Calculated properties

r²SCAN run on BaSrGa4 [P2/m] finished: mean distance from the Ga site to its 3 nearest neighbours = 2.519 Å